First-principles data

We ran B2GP-PLYP-D3(BJ)//ωB97X-D3(BJ) on the gas-phase dissociation MoMeCl4 → MoCl4 + CH3 (remark: not checked against measurements) and found that its bond dissociation energy at 0 K is 1.08 eV.

When the ligand transfer O* + PCl3 → O-PCl2* + Cl*, which hands Cl to a top Hf atom (originally bonded to 5 O) on uncovered amorphous HfO2 surface (1.19 nm² cell) is calculated with HSE06-D3(BJ)//r²SCAN+rVV10 (remark: not checked against measurements; one patch of a glass that a learned potential made), the reaction energy (from the separated reactants to the product) is -3.13 eV and the reaction energy (from the separated reactants to the product, at the best site found) is -3.72 eV.

When the gas-phase dissociative ionization e⁻ + CH3CF3 → CF3CH2⁺ (rearranged) + H + 2 e⁻ (parent molecule: 1,1,1-trifluoroethane) is calculated with CCSD(T)//ωB97X-D3(BJ), the thermochemical threshold energy at 0 K is 13.53 eV.

We ran RPBE ΔSCF on r²SCAN+rVV10 geometries on an S atom (in CH3S; bonded to C, and to 3 Co of the surface) of reacted MeSH (split into CH3S (on Co) and H (on Co)) on bare Co(0001) (coverage 1.19 per nm²) (remark: not checked against measurements; other products may be lower) and found that its core-level S 2p3/2 binding-energy shift (relative to S bonded to H and C in gaseous MeSH, after adding the adsorbate-free surface's work function) is -2.33 eV.

We ran PW6B95-D3(BJ)//ωB97X-D3(BJ) on the gas-phase oxidative addition Rh(EtCp)(CO) + NH3 → RhH(EtCp)(NH2)(CO) (remark: the same calculation in ωB97M-V missed its lab check on transition metals' reaction enthalpies) and found that its reaction enthalpy at 298 K is -42.1 kJ/mol.

When the ZrF4⁺ + H2O + 2e⁻ channel in electron ionization of gas-phase ZrF4(OH2) is calculated with B2GP-PLYP-D3(BJ)//ωB97X-D3(BJ) (remark: not checked against measurements), the thermochemical threshold energy at 0 K is 14.75 eV.

We ran RPBE//r²SCAN+rVV10 on the reaction OH(surface) + HCl(g) → Cl(surface) + H2O(g) on hydroxylated rutile SnO2(110), with 4.7 terminal OH and 4.7 bridging OH per nm², after replacing 0.8 OH per nm² by Cl (1.29 nm² cell) (remark: not checked against measurements; sensitive to the slab's thickness) and found that its mean reaction energy (from zero up to this coverage) is -0.30 eV.

When an O atom (bonded to 1 In and 2 Ga at 1.82 to 2.14 Å) in low-density amorphous structure of InGaZnO4 at 5.24 grams per cubic centimetre (defect-free, quenched sample 1) is calculated with HSE06 on r²SCAN geometries (remark: such values missed their lab check; a learned potential made the glass), the quadrupole coupling C_Q of ¹⁷O is 5.29 MHz.

We ran r²SCAN+rVV10 on Ag_B in free-standing monolayer h-BN and found that its most stable charge with Fermi level in mid gap is 0.00 e.

When Gd-doped wurtzite AlN with Gd on 33.3% of cation sites ((0001) film at -3% biaxial strain, one quasi-random Al32Gd16N48 cell, single domain) is calculated with r²SCAN+rVV10 (remark: not checked against measurements), the piezoelectric constant e33 is 1.01 C/m², the piezoelectric constant e31 is -0.89 C/m², the piezoelectric constant e15 is -0.82 C/m² and the piezoelectric constant e31,f of a clamped film is -1.34 C/m².

We ran PBE0-D3(BJ)/SMD//B3LYP-D4 on neutral Si–O bond hydrolysis in Si(OSiH3)2Cl–OSiH3 (SiO2 cluster model) in water (3 further explicit waters, in pure water, associative path) (remark: this method missed its lab check) and found that its Gibbs energy of the fourth transition state relative to the separated reactants (Si-O breaks, 25 °C) is 60.9 kJ/mol and its Gibbs energy of the product complex relative to the separated reactants (25 °C) is 25.0 kJ/mol.

When an O atom (bonded to 4 Ga; 2.54 Å from the defect) at interstitial H (charge +1; as a hydroxyl; nearest metals Ga at 2.4 Å, Ga at 2.5 Å, In at 2.5 Å, Ga at 2.8 Å and Ga at 2.9 Å) in amorphous InGaO_x (In/Ga = 1/5) is calculated with HSE06 on r²SCAN geometries (remark: such values missed their lab check; a learned potential made the glass), the quadrupole coupling C_Q of ¹⁷O is 2.94 MHz.

When an individual Ir atom on the (110) surface of Mo is calculated with GGA-PBEsol (remark: the same calculation in r2SCAN+rVV10 missed its lab check on metal adatoms), the adsorption energy from the free atom (negative if bound) is -8.156 eV.

We ran HSE06 on r²SCAN geometries on 3C-SiC (F-43m) with B on 6.25% of the Si sites (3.0×10²¹ cm⁻³) (periodic array of neutral dopants, at the undoped r2SCAN lattice, no spin-orbit coupling) (remark: not checked against measurements) and found that its shift of the valence band edge on doping (aligned at the host's cores) is 0.354 eV, its spectral weight kept by the valence band edge is 97 %, its share of the valence band edge on B is 2.5 %, its shift of the conduction band edge on doping (aligned at the host's cores) is 0.264 eV, its spectral weight kept by the conduction band edge is 99 % and its share of the conduction band edge on B is 0.9 %.

We ran rev-vdW-DF2 on the reaction Ti(CH3)2Cp2* → Ti(CH2)(CH3)Cp2* + H* on Si-terminated TiSi(210) (axes b < c < a) (remark: this method missed its lab check; the barrier may be too low, as DFT didn't follow the whole path) and found that its activation barrier from the adsorbed reactant is 1.01 eV and its energy of the transition state relative to the gas-phase reactant is -0.06 eV.

We ran r²SCAN+rVV10 on the reaction PH2C(CH3)3(g) → PHC(CH3)3* + H* (dissociative adsorption) at two neighbouring rebonded atoms at a step's foot (bare Si and bare Si) on Si(001)-(2×1) with SB steps having rebonded edges and H passivation away from the reaction site (4.73 nm² cell) and found that its P-Si distance at the transition state (a bond that the reaction forms) is 2.24 Å, its H-Si distance at the transition state (a bond that the reaction forms) is 1.95 Å, its P-H distance at the transition state (a bond that the reaction breaks) is 1.63 Å and its lower bound on the transition state's imaginary frequency is 656 cm-1.

We ran optB88-vdW//rev-vdW-DF2 on CH2CH(a) → CH2(a) + CH(a) at the Si-terminated Mo3Si(110) surface (remark: the same calculation in rev-vdW-DF2 missed its lab check) and found that its activation barrier from the adsorbed reactant is 1.24 eV.

We ran HISS on oxygen vacancy in amorphous mixed In–Zn oxide, metal ratio In:Zn = 2:1 (168-atom sample no. 8) (remark: a learned potential made the glass; not checked against measurements; the highest saddle's energy is only estimated; corrected for the glass's own relaxation) and found that its long-range migration barrier from the deepest site (charge +2) is 1.45 eV.

When BO adsorbed on Si-terminated tetragonal WSi2(112) is calculated with rev-vdW-DF2 (remark: this method missed its lab check), the formation energy (against BH3(g), H2O(g) and H2(g)) is -1.74 eV.

We ran r2SCAN meta-GGA on the Vac_Au defect in Au-Al compound AuAl in P21/m (cell with β = 92°) (remark: not checked against measurements; a lower path may exist; the path runs obliquely to this direction) and found that its migration volume (across (100)) is 5.1 Å³, its Vineyard attempt frequency (across (100)) is 16 THz and its magnitude of the saddle's imaginary frequency (across (100)) is 1.6 THz.

When Hf3Ni4Ge4 in Immm (r2SCAN structure, axes a < b < c) is calculated with LAK + Boltzmann transport with a constant mean free path (remark: the same calculation in r2SCAN missed its lab check; so anisotropic that a polycrystal's value can lie far from the mean), the ordinary weak-field Hall coefficient at 295 K (negative if electron-like) (field along a) is 7.18 ×10⁻¹⁰ m³/C, the ordinary weak-field Hall coefficient at 295 K (negative if electron-like) (field along b) is -13.6 ×10⁻¹⁰ m³/C, the ordinary weak-field Hall coefficient at 295 K (negative if electron-like) (field along c) is 34.1 ×10⁻¹⁰ m³/C and the ordinary weak-field Hall coefficient at 295 K (negative if electron-like) (averaged over directions) is 9.22 ×10⁻¹⁰ m³/C.

We ran ωB97M-V//ωB97X-D3(BJ) on gaseous RuH2(CO)2 (name: dicarbonyldihydridoruthenium) (remark: not checked against measurements) and found that its vertical ionization energy is 8.60 eV, its adiabatic ionization energy (the cation is rearranged) is 7.95 eV, its vertical electron affinity is 0.79 eV, its adiabatic electron affinity is 1.40 eV and its anion vertical detachment energy is 3.41 eV.

When the aqueous equilibrium [Sb(OH)2(H2O)2]⁺ ⇌ [Sb(OH)3] + H2O + H⁺ is calculated with DLPNO-CCSD(T)/CBS//B3LYP-D4 plus ωB97M-V/SMD solvation with no outer waters and a literature proton hydration energy (remark: the same calculation in ωB97M-V/SMD missed its lab check; the method's mean absolute error on like measurements is 4.4 log units), the pKa at 25 °C is -5.2.

We ran PBE0-D3(BJ) on gaseous WEtCl5 and found that its W-C distance (centre to ligand) is 2.138 Å, its shortest W-Cl distance (centre to ligand) is 2.282 Å, its longest W-Cl distance (centre to ligand) is 2.313 Å, its intrinsic atomic orbital charge on the central W is 1.38 e and its Bader charge on the central W is 2.48 e.